{"compound": "Hf2RhPt3", "space_group": "P4mm", "system": "on the lattice of Hf2RhAu3", "method": "r²SCAN+rVV10", "average DOS within approximately ±0.2 eV of the Fermi level [states/eV per atom]": 0.883}
{"compound": "cobalt platinum nitride Co3PtN", "space_group": "Pm-3m, no. 221", "method": "OFR2", "average DOS within approximately ±0.2 eV of the Fermi level [states/eV per atom]": 0.952, "degree of spin polarisation around EF [%]": -70.00, "maximum local spin moment [μB]": 1.557}
{"compound": "Ti3CuAl2", "space_group": "P3m1", "method": "r²SCAN+SOC", "average DOS within approximately ±0.2 eV of the Fermi level [states/eV per atom]": 0.944}
{"compound": "iron monosulfide (FeS)", "space_group": "P4/nmm, no. 129", "system": "-2% [100] uniaxial strain", "method": "r2SCAN", "average DOS within approximately ±0.2 eV of the Fermi level [states/eV per atom]": 0.455, "average electron speed at the Fermi level [10⁵ m/s]": 3.560}